Relaxed structures from a DFT study of interstitial In near the interface of amorphous HfO2 on amorphous In3GaZn2O8

They can include metastable forms and reference structures, such as a clean host or a free molecule. Learned potentials proposed many of the starting structures, and made any amorphous part.

A periodic cell (Ga10Hf40In31O160Zn20, charge +1), relaxed in r2SCAN:
261
Lattice="11 0 0 0 11 0 0 0 26.6804" pbc="T T T"
O 4.357 5.749 0.332
In 1.725 9.248 0.267
O 5.074 0.01 0.52
Ga 0.839 4.078 0.745
O 3.478 8.264 0.726
In 9.631 1.828 0.95
O 10.506 5.385 0.905
Zn 5.062 1.872 1.097
O 0.412 7.776 1.128
O 7.008 5.298 1.422
Zn 6.906 7.382 1.419
O 7.415 9.659 1.484
O 8.855 7.34 1.587
In 9.612 9.385 1.789
O 0.591 2.604 1.915
O 0.694 10.209 1.9
In 1.883 0.945 1.99
O 1.946 5.057 1.966
In 4.858 9.51 1.963
In 3.651 6.512 2.107
Zn 7.214 0.413 2.297
In 8.886 5.253 2.332
O 3.572 2.146 2.439
Zn 5.918 4.119 2.443
Ga 0.732 6.447 2.41
O 9.232 0.401 2.47
O 6.436 2.276 2.489
O 9.151 3.189 2.745
O 5.383 7.611 2.75
O 3.119 10.401 2.943
Zn 3.024 3.801 3.277
O 2.11 7.332 3.308
O 4.595 5.023 3.456
O 5.765 10.71 3.547
O 10.502 5.911 3.659
In 1.52 9.242 3.7
Zn 4.218 0.846 3.866
Zn 7.75 2.455 3.941
O 10.256 9.077 3.889
In 10.995 3.361 3.976
O 7.885 5.616 4.229
O 0.684 1.251 4.269
In 9.928 0.116 4.499
In 5.754 6.59 4.639
In 9.221 7.364 4.641
O 1.84 3.966 4.754
O 7.984 0.688 4.903
O 7.275 8.1 4.86
In 6.616 9.937 5.319
O 3.488 1.299 5.536
O 7.003 3.11 5.636
O 9.761 3.647 5.611
O 3.816 6.932 5.663
Ga 8.057 4.65 5.849
O 1.818 9.341 5.767
In 1.526 1.022 6.23
In 2.571 5.29 6.176
O 6.307 5.54 6.335
O 4.746 9.695 6.373
O 9.885 7.834 6.549
Ga 3.328 8.483 6.519
O 10.604 10.982 6.509
Zn 5.446 3.602 6.827
In 7.597 1.438 6.877
Ga 4.263 0.396 6.97
Zn 0.257 9.12 6.963
O 7.442 10.371 7.208
O 5.567 1.587 7.429
O 0.973 5.509 7.45
O 3.771 4.241 7.452
O 8.781 5.197 7.508
In 10.596 3.913 7.609
O 2.711 0.234 7.926
O 0.816 2.178 7.896
Ga 9.128 6.954 7.935
O 9.047 2.291 8.019
Zn 6.228 6.115 8.13
O 2.796 8.076 8.241
In 10.237 0.553 8.546
O 6.24 4.141 8.714
O 7.524 7.489 8.721
O 0.386 9.717 8.861
Zn 1.441 6.684 8.957
In 6.966 9.541 9.038
Zn 2.12 1.893 9.309
O 10.386 6.994 9.3
Zn 5.461 1.372 9.443
In 4.247 4.441 9.516
In 2.526 9.738 9.535
In 8.007 3.533 9.55
O 5.061 10.449 9.564
O 8.925 10.07 9.725
O 10.029 4.199 9.79
O 5.223 6.431 9.806
O 7.259 1.626 9.943
O 3.944 2.421 9.856
O 2.604 5.598 10.22
Ga 10.39 8.783 10.245
O 10.332 1.202 10.513
O 2.244 0.424 10.715
O 1.4 7.976 10.67
Ga 9.801 5.887 10.796
O 1.634 2.94 11.143
O 7.985 5.176 11.113
In 6.954 6.995 11.057
In 3.694 7.192 11.062
O 6.572 9.004 11.115
In 8.44 0.602 11.252
O 9.107 7.619 11.334
Ga 5.149 10.116 11.52
In 10.611 3.006 11.56
O 3.544 9.172 11.554
Zn 0.68 0.309 11.781
In 3.482 1.889 11.905
O 10.77 9.607 11.983
O 4.022 4.021 12.091
In 2.016 4.752 12.109
O 5.338 0.87 12.235
O 10.841 5.157 12.173
O 8.642 2.597 12.339
O 5.292 6.725 12.507
In 1.326 8.299 12.757
Zn 7.994 4.371 12.912
O 7.83 10.661 12.936
O 10.911 1.412 13.168
O 2.578 6.555 13.195
In 9.088 8.715 13.17
Ga 4.923 5.072 13.25
O 2.624 0.981 13.606
O 5.204 9.815 13.693
O 6.363 4.112 13.81
O 10.767 7.345 13.781
O 7.632 7.37 13.836
O 1.24 3.869 13.959
Zn 5.853 8 13.96
Hf 6.327 0.426 14.129
Zn 9.225 1.958 14.091
Zn 3.378 10.332 14.282
Hf 0 5.507 14.404
O 9.147 4.64 14.459
Hf 1.162 1.936 14.726
O 2.231 8.759 14.66
O 4.299 5.291 15.008
O 5.215 1.957 15.132
O 8.174 0.755 15.234
Hf 3.135 6.974 15.318
In 9.77 10.18 15.338
Zn 8.258 6.715 15.503
O 0.672 0.004 15.635
O 10.371 2.547 15.596
O 4.904 7.965 15.68
Hf 5.79 3.936 15.781
O 1.507 5.898 15.865
O 6.066 10.791 16.179
O 2.472 2.326 16.255
O 10.003 6 16.29
O 3.31 10.652 16.283
O 6.969 5.463 16.413
O 7.46 2.882 16.451
Hf 9.23 3.97 16.502
Hf 1.626 9.685 16.821
Hf 4.366 1.25 16.855
O 7.665 7.995 16.987
Hf 5.821 8.968 17.177
Hf 7.756 1 17.265
O 2.564 7.821 17.297
O 4.62 3.459 17.363
O 10.851 8.344 17.397
O 9.464 10.682 17.493
O 0.143 4.116 17.603
Hf 0.654 6.431 17.671
Hf 2.056 3.332 17.91
O 5.955 1.308 18.305
O 9.251 2.059 18.251
O 8.635 4.674 18.291
Hf 7.067 6.05 18.367
Hf 9.033 8.802 18.36
O 5.372 7.421 18.453
O 4.53 9.914 18.54
O 1.378 10.655 18.542
O 7.275 10.045 18.564
O 3.385 1.904 18.702
O 2.196 5.2 18.723
O 0.911 2.132 19.096
Hf 10.51 0.581 19.209
O 5.994 4.835 19.365
Hf 3.687 8.156 19.445
Hf 5.246 3.021 19.465
Hf 10.084 3.679 19.457
O 10.704 5.892 19.517
O 8.372 7.21 19.488
O 1.542 7.746 19.765
O 10.037 9.562 19.948
Hf 2.538 0.691 20.125
Hf 5.938 10.716 20.052
O 6.85 2.446 20.497
Hf 1.554 5.79 20.648
O 4.55 1.052 20.743
O 9.856 1.927 20.689
O 3.668 6.56 20.67
O 8.766 4.49 20.776
O 2.759 9.729 20.78
O 5.113 9.04 20.928
O 0.657 0.203 21.003
O 0.52 3.987 21.033
O 4.309 3.698 21.161
Hf 9.318 6.348 21.167
Hf 0.736 9.096 21.201
O 7.339 10.681 21.424
O 2.315 1.939 21.738
O 0.12 6.993 21.884
Hf 7.498 3.481 22
Hf 0.327 2.139 22.099
O 8.043 7.619 22.088
Hf 4.419 5.498 22.256
O 6.435 5.207 22.392
O 2.275 5.646 22.544
Hf 3.92 9.149 22.623
Hf 4.169 2.156 22.674
Hf 8.22 9.53 22.679
O 1.974 8.574 22.832
O 10.239 9.41 22.779
O 4.213 0.045 23.128
O 8.887 5.391 23.1
O 6.207 2.359 23.258
O 8.926 2.612 23.263
O 4.817 7.376 23.287
O 4.047 4.052 23.644
O 0.624 0.67 23.726
O 0.459 3.251 23.82
Hf 7.279 6.592 23.817
Hf 1.362 6.87 23.839
O 7.292 8.649 24.274
O 8.638 10.92 24.253
Hf 9.746 4.201 24.545
O 3.229 1.838 24.574
Hf 7.548 1.696 24.677
Hf 10.526 10.246 24.692
O 6.149 0.188 24.926
O 10.945 5.906 24.912
O 3.755 9.204 24.864
O 5.769 5.791 24.998
O 2.815 6.305 25.058
O 0.594 8.5 25.24
Hf 4.141 0.124 25.278
Hf 1.191 1.889 25.278
O 8.059 3.507 25.479
O 8.409 6.266 25.508
Hf 3.869 4.314 25.616
Hf 4.5 7.381 25.599
Hf 7.294 9.894 26.089
O 10.857 0.56 26.2
O 10.611 3.115 26.199
O 9.3 9.149 26.221
O 2.18 3.502 26.294
Zn 6.775 4.677 26.301
O 5.3 3.149 26.371
Hf 10.038 7.108 26.361
O 2.394 0.309 26.518
O 7.946 0.96 26.633
O 6.051 8.292 26.559

A periodic cell (Ga10Hf40In31O160Zn20, charge +1), relaxed in r2SCAN:
261
Lattice="11 0 0 0 11 0 0 0 26.6804" pbc="T T T"
O 7.903 0.941 0
In 1.727 9.247 0.29
O 4.353 5.697 0.352
O 5.062 10.988 0.523
Ga 0.849 4.082 0.748
O 3.468 8.234 0.74
In 9.617 1.844 0.945
O 10.515 5.387 0.918
Zn 5.029 1.87 1.06
O 0.401 7.777 1.145
O 6.976 5.296 1.438
Zn 6.905 7.389 1.445
O 7.424 9.617 1.482
O 8.857 7.327 1.612
In 9.62 9.386 1.792
O 0.564 2.626 1.915
O 0.707 10.198 1.926
O 1.931 5.026 2.025
In 4.842 9.488 1.966
In 1.842 0.955 2.055
In 3.647 6.478 2.117
Zn 7.211 0.418 2.184
In 8.867 5.249 2.311
O 3.544 2.165 2.395
Ga 0.725 6.444 2.416
O 9.233 0.403 2.457
O 6.38 2.262 2.483
Zn 5.901 4.112 2.47
O 9.113 3.19 2.728
O 5.37 7.596 2.772
O 3.129 10.402 2.962
Zn 3.007 3.772 3.337
O 2.113 7.311 3.317
O 4.568 5.001 3.49
O 5.802 10.706 3.5
O 10.511 5.863 3.672
In 1.552 9.225 3.732
Zn 4.29 0.881 3.775
Zn 7.735 2.382 3.903
In 10.96 3.432 3.942
O 10.271 9.081 3.879
O 0.712 1.298 4.191
O 7.877 5.635 4.194
In 9.973 0.137 4.477
In 9.227 7.37 4.629
In 5.749 6.574 4.652
O 8.03 0.679 4.907
O 1.834 3.833 4.872
O 7.265 8.071 4.916
In 6.644 9.947 5.272
O 3.543 1.422 5.414
O 7.008 3.073 5.582
O 9.755 3.643 5.611
O 3.845 6.887 5.732
Ga 8.045 4.624 5.774
O 1.86 9.194 5.789
In 1.566 1.432 6.145
In 2.587 5.257 6.224
O 6.259 5.425 6.296
O 4.729 9.736 6.3
O 10.736 0.132 6.454
O 9.88 8.02 6.489
Ga 3.391 8.461 6.539
Ga 4.249 0.454 6.824
Zn 5.439 3.566 6.794
In 7.607 1.467 6.888
Zn 0.3 9.25 6.929
O 7.414 10.405 7.15
O 8.751 5.385 7.347
O 5.555 1.591 7.392
O 0.946 5.596 7.403
O 3.764 4.167 7.491
In 10.491 4.042 7.633
O 2.703 0.447 7.797
Ga 9.058 7.142 7.827
O 0.826 2.378 7.891
O 9.025 2.359 8.049
Zn 6.502 5.952 8.093
O 2.961 8.156 8.357
In 10.287 0.639 8.46
O 7.463 7.597 8.646
O 6.355 4.012 8.751
O 0.509 9.824 8.826
Zn 1.272 6.695 8.953
In 6.964 9.689 9.012
O 10.271 7.062 9.202
Zn 2.09 2.125 9.337
Zn 5.418 1.343 9.387
In 2.625 10.038 9.387
In 4.355 4.428 9.52
O 9.001 10.083 9.515
O 4.925 10.429 9.524
O 5.361 6.339 9.683
O 7.26 1.255 9.8
In 8.007 3.321 9.804
O 10.009 4.287 9.761
O 3.973 2.448 9.886
O 2.66 5.683 10.086
Ga 10.388 8.822 10.135
In 3.765 7.425 10.294
O 10.386 1.336 10.405
O 1.146 7.916 10.614
O 2.275 0.58 10.736
Ga 9.727 5.937 10.742
In 6.954 7.054 10.983
O 7.949 5.22 11.145
O 6.599 9.114 11.073
In 8.574 0.497 11.218
O 1.644 3.109 11.159
O 9.035 7.646 11.283
O 3.504 9.106 11.357
Ga 5.093 10.112 11.537
Zn 0.594 0.363 11.571
In 10.629 3.114 11.584
O 10.422 9.842 11.781
In 3.537 2.013 11.936
O 8.588 2.678 11.851
O 4.027 4.146 12.043
In 2.049 4.991 12.003
O 10.861 5.347 12.125
O 5.33 0.861 12.256
O 5.354 6.774 12.451
In 1.432 8.337 12.59
Zn 8.111 4.244 12.921
In 9.069 8.822 13.04
O 8.005 10.747 13.046
O 10.987 1.426 13.222
Ga 5.028 5.129 13.188
O 2.29 6.581 13.461
O 5.237 9.745 13.586
O 2.694 1.445 13.767
O 6.426 4.113 13.764
O 10.71 7.699 13.818
In 1.71 10.608 13.818
O 1.206 4.148 13.893
Zn 5.872 7.919 13.93
O 7.73 7.731 14.099
Hf 6.333 0.388 14.172
O 9.27 4.734 14.396
Hf 0.021 5.82 14.368
Zn 9.761 0.77 14.739
Hf 1.163 2.43 14.719
O 4.366 5.286 14.955
O 5.296 1.948 15.12
O 2.261 8.682 15.129
Zn 4.004 9.702 15.112
O 8.023 0.442 15.451
Hf 3.098 6.842 15.452
O 0.369 10.77 15.459
Zn 8.318 6.774 15.586
O 10.379 2.47 15.661
Hf 5.877 3.912 15.746
O 4.899 7.963 15.7
O 1.48 5.827 15.981
O 5.658 10.632 16.069
O 2.425 2.526 16.282
O 10.037 6.056 16.279
O 7.556 2.857 16.395
Hf 9.271 3.994 16.423
O 7.022 5.459 16.385
O 2.988 10.844 16.352
Hf 4.312 1.301 16.818
Hf 1.325 9.642 16.841
O 7.681 7.934 17.106
O 4.708 3.427 17.329
Hf 5.874 8.91 17.296
Hf 7.838 0.996 17.367
O 2.521 7.739 17.506
O 10.812 8.284 17.5
O 0.116 4.118 17.638
O 9.507 10.695 17.723
Hf 0.642 6.402 17.786
Hf 1.99 3.33 18.025
O 5.938 1.267 18.241
O 8.655 4.67 18.24
O 9.248 2.075 18.34
Hf 7.104 6.015 18.38
O 5.328 7.351 18.446
Hf 9.039 8.826 18.415
O 7.227 10.047 18.526
O 4.511 9.849 18.566
O 1.3 10.646 18.59
O 3.368 1.896 18.694
O 2.175 5.171 18.819
O 0.879 2.117 19.188
Hf 10.471 0.554 19.331
Hf 5.253 2.988 19.442
O 6.009 4.795 19.365
Hf 3.583 8.111 19.395
Hf 10.039 3.673 19.491
O 8.345 7.19 19.541
O 10.666 5.857 19.578
O 1.458 7.703 19.841
Hf 2.517 0.653 20.122
O 9.997 9.495 20.078
Hf 5.913 10.695 20.08
O 6.84 2.383 20.483
O 4.529 1.028 20.733
Hf 1.518 5.772 20.738
O 3.631 6.567 20.697
O 9.818 1.936 20.786
O 8.694 4.497 20.761
O 2.747 9.684 20.771
O 5.144 9.051 20.977
O 0.658 0.173 21.077
O 4.316 3.675 21.147
O 0.483 3.982 21.086
Hf 9.287 6.338 21.21
Hf 0.714 9.069 21.264
O 7.385 10.672 21.383
O 2.313 1.927 21.729
Hf 7.481 3.435 21.996
O 0.094 6.959 21.963
Hf 0.337 2.13 22.131
O 8.021 7.616 22.125
Hf 4.421 5.475 22.24
O 6.429 5.173 22.404
O 2.279 5.629 22.598
Hf 3.927 9.116 22.621
Hf 4.153 2.137 22.67
Hf 8.209 9.531 22.692
O 10.22 9.388 22.845
O 1.974 8.55 22.863
O 4.189 0.022 23.129
O 8.865 5.375 23.12
O 6.188 2.334 23.259
O 8.874 2.614 23.315
O 4.824 7.34 23.305
O 4.041 4.034 23.631
O 0.612 0.66 23.765
O 0.443 3.239 23.843
Hf 7.252 6.58 23.83
Hf 1.353 6.863 23.882
O 7.265 8.646 24.287
O 8.61 10.925 24.285
O 3.217 1.829 24.575
Hf 9.729 4.187 24.564
Hf 7.503 1.704 24.721
Hf 10.501 10.243 24.731
O 6.126 0.174 24.935
O 10.927 5.895 24.936
O 3.76 9.177 24.874
O 5.752 5.758 25.015
O 2.803 6.282 25.098
Hf 4.12 0.104 25.276
Hf 1.187 1.875 25.31
O 0.586 8.494 25.269
O 8.389 6.268 25.526
O 8.073 3.488 25.557
Hf 3.88 4.283 25.605
Hf 4.487 7.354 25.612
Hf 7.27 9.868 26.086
O 10.836 0.56 26.239
O 10.618 3.118 26.209
O 9.285 9.137 26.231
O 5.327 3.094 26.303
O 2.188 3.495 26.306
Zn 6.768 4.673 26.321
Hf 10.028 7.103 26.371
O 2.38 0.297 26.519
O 6.036 8.266 26.575

A periodic cell (Ga10Hf40In31O160Zn20, charge +2, net moment 1 μB), relaxed in r2SCAN:
261
Lattice="11 0 0 0 11 0 0 0 26.6804" pbc="T T T"
O 4.359 5.739 0.332
In 1.727 9.24 0.269
O 5.08 10.997 0.518
Ga 0.838 4.07 0.743
O 3.48 8.255 0.725
In 9.63 1.818 0.947
O 10.503 5.373 0.899
Zn 5.062 1.861 1.093
O 0.417 7.763 1.127
O 7.006 5.289 1.42
Zn 6.908 7.373 1.42
O 7.416 9.648 1.485
O 8.857 7.331 1.588
In 9.614 9.376 1.786
O 0.59 2.595 1.912
O 0.695 10.197 1.901
In 1.881 0.935 1.991
O 1.946 5.049 1.963
In 4.857 9.501 1.965
In 3.649 6.503 2.106
Zn 7.213 0.401 2.297
In 8.885 5.24 2.324
O 3.572 2.134 2.434
Zn 5.915 4.11 2.441
Ga 0.734 6.437 2.411
O 9.233 0.391 2.465
O 6.431 2.265 2.487
O 9.15 3.178 2.741
O 5.383 7.602 2.748
O 3.119 10.392 2.945
Zn 3.022 3.79 3.265
O 2.111 7.318 3.317
O 4.591 5.014 3.457
O 5.764 10.698 3.55
O 10.503 5.894 3.656
In 1.524 9.23 3.701
Zn 4.22 0.841 3.859
Zn 7.748 2.442 3.93
O 10.26 9.067 3.888
In 10.993 3.353 3.966
O 7.886 5.605 4.223
O 0.688 1.241 4.264
In 9.931 0.108 4.488
In 5.752 6.578 4.629
In 9.219 7.354 4.626
O 1.841 3.946 4.748
O 7.984 0.672 4.893
O 7.272 8.083 4.873
In 6.617 9.922 5.317
O 3.492 1.29 5.535
O 7.002 3.096 5.629
O 9.759 3.633 5.606
O 3.822 6.924 5.678
Ga 8.057 4.635 5.838
O 1.822 9.339 5.773
In 1.529 1.013 6.222
In 2.573 5.278 6.152
O 6.301 5.516 6.32
O 4.752 9.682 6.39
O 9.877 7.825 6.54
Ga 3.328 8.475 6.526
O 10.601 10.982 6.505
Zn 5.442 3.586 6.815
In 7.606 1.428 6.857
Zn 0.244 9.118 6.945
Ga 4.27 0.39 6.962
O 7.457 10.363 7.204
O 5.577 1.576 7.43
O 3.764 4.224 7.442
O 0.978 5.489 7.435
O 8.772 5.177 7.51
In 10.599 3.9 7.591
O 2.724 0.237 7.935
O 0.816 2.165 7.898
Ga 9.121 6.939 7.917
O 9.043 2.284 8.019
Zn 6.203 6.109 8.098
O 2.791 8.068 8.255
In 10.239 0.553 8.541
O 6.226 4.141 8.717
O 7.511 7.475 8.713
O 0.393 9.723 8.848
Zn 1.438 6.676 8.927
In 6.986 9.546 9.035
Zn 2.129 1.876 9.299
O 10.396 6.978 9.269
Zn 5.472 1.372 9.432
In 8.001 3.527 9.526
In 4.225 4.436 9.496
In 2.527 9.74 9.527
O 5.088 10.443 9.576
O 8.938 10.061 9.739
O 10.031 4.185 9.791
O 5.193 6.433 9.777
O 3.946 2.414 9.859
O 7.263 1.622 9.962
O 2.586 5.611 10.221
Ga 10.429 8.768 10.227
O 10.338 1.197 10.515
O 2.248 0.416 10.727
O 1.327 8.008 10.693
Ga 9.808 5.872 10.761
In 6.934 6.973 10.962
O 7.983 5.168 11.101
In 3.69 7.18 11.071
O 6.606 8.993 11.142
O 1.631 2.934 11.158
In 8.449 0.595 11.259
O 9.099 7.594 11.274
O 3.548 9.157 11.532
Ga 5.159 10.099 11.511
In 10.605 3.005 11.552
Zn 0.68 0.318 11.783
In 3.502 1.883 11.898
O 10.726 9.629 12.022
O 4.019 4.023 12.086
In 2.009 4.747 12.108
O 5.372 0.855 12.239
O 10.838 5.197 12.175
O 8.635 2.585 12.336
O 5.319 6.718 12.501
In 1.297 8.31 12.774
Zn 7.995 4.367 12.891
In 9.029 8.71 13.035
O 7.903 10.617 12.978
O 10.9 1.404 13.18
Ga 4.936 5.062 13.241
O 2.539 6.553 13.186
O 2.638 0.997 13.602
O 5.199 9.817 13.689
O 6.38 4.118 13.813
O 10.681 7.442 13.832
O 7.656 7.488 13.943
O 1.208 3.884 13.968
Zn 5.834 7.997 13.954
Hf 6.32 0.419 14.136
Zn 9.226 2.033 14.099
Zn 3.368 10.339 14.283
O 9.187 4.569 14.44
Hf 10.981 5.554 14.387
O 2.25 8.746 14.644
Hf 1.176 1.967 14.705
O 4.294 5.281 14.991
O 5.221 1.946 15.121
O 8.194 0.74 15.232
Hf 3.136 6.965 15.313
In 9.78 10.32 15.351
O 10.381 2.468 15.635
Zn 8.266 6.728 15.555
O 0.703 10.935 15.557
O 4.901 7.96 15.68
Hf 5.794 3.935 15.782
O 1.483 5.915 15.84
O 6.069 10.79 16.171
O 2.465 2.309 16.254
O 9.992 5.983 16.27
O 3.305 10.645 16.279
O 7.471 2.866 16.425
O 6.954 5.471 16.413
Hf 9.256 3.946 16.504
Hf 1.637 9.656 16.834
Hf 4.362 1.245 16.856
O 7.673 8.024 16.983
Hf 5.817 8.966 17.176
Hf 7.748 1.006 17.295
O 2.558 7.806 17.28
O 4.616 3.448 17.351
O 10.841 8.338 17.374
O 9.468 10.68 17.472
O 0.146 4.11 17.592
Hf 0.658 6.423 17.674
Hf 2.058 3.323 17.913
O 5.95 1.308 18.302
O 9.239 2.05 18.264
O 8.636 4.663 18.27
Hf 7.065 6.04 18.375
Hf 9.033 8.8 18.369
O 5.385 7.421 18.453
O 4.534 9.911 18.534
O 1.373 10.657 18.526
O 7.286 10.063 18.565
O 3.386 1.895 18.698
O 2.195 5.198 18.707
O 0.909 2.131 19.094
Hf 10.514 0.579 19.223
O 5.99 4.826 19.359
Hf 5.243 3.013 19.476
Hf 10.087 3.68 19.465
O 10.704 5.888 19.505
O 8.376 7.205 19.482
Hf 3.703 8.152 19.468
O 1.55 7.742 19.752
O 10.043 9.566 19.942
Hf 2.541 0.687 20.131
Hf 5.938 10.711 20.063
O 6.85 2.438 20.494
Hf 1.559 5.787 20.649
O 4.55 1.047 20.741
O 9.861 1.929 20.693
O 3.673 6.545 20.666
O 8.754 4.491 20.757
O 2.76 9.725 20.778
O 5.111 9.031 20.926
O 0.66 0.198 21
O 0.519 3.99 21.029
O 4.308 3.693 21.162
Hf 9.32 6.342 21.175
Hf 0.74 9.089 21.206
O 7.34 10.671 21.426
O 2.315 1.936 21.736
O 0.127 6.99 21.87
Hf 7.504 3.474 22.003
Hf 0.329 2.135 22.111
O 8.045 7.612 22.085
Hf 4.421 5.492 22.267
O 6.437 5.197 22.392
O 2.275 5.642 22.541
Hf 3.92 9.143 22.637
Hf 4.171 2.152 22.682
Hf 8.223 9.522 22.684
O 1.976 8.568 22.83
O 10.242 9.401 22.775
O 4.214 0.04 23.128
O 8.892 5.379 23.089
O 6.21 2.352 23.252
O 8.932 2.606 23.261
O 4.819 7.37 23.283
O 4.047 4.044 23.646
O 0.623 0.666 23.723
O 0.464 3.249 23.822
Hf 7.282 6.582 23.819
Hf 1.366 6.863 23.846
O 7.296 8.637 24.274
O 8.643 10.911 24.251
Hf 9.747 4.196 24.549
O 3.232 1.831 24.576
Hf 7.55 1.685 24.677
Hf 10.528 10.238 24.695
O 6.151 0.178 24.922
O 10.948 5.899 24.909
O 3.759 9.196 24.861
O 5.771 5.784 24.996
O 2.818 6.296 25.056
O 0.598 8.491 25.239
Hf 4.144 0.117 25.281
Hf 1.193 1.88 25.282
O 8.057 3.498 25.474
O 8.417 6.247 25.501
Hf 3.869 4.303 25.62
Hf 4.504 7.372 25.604
Hf 7.295 9.886 26.091
O 10.861 0.548 26.2
O 10.611 3.103 26.195
O 9.301 9.139 26.219
O 2.179 3.492 26.295
Zn 6.773 4.665 26.3
O 5.301 3.138 26.368
Hf 10.041 7.099 26.361
O 2.397 0.3 26.518
O 7.947 0.95 26.629
O 6.056 8.281 26.558
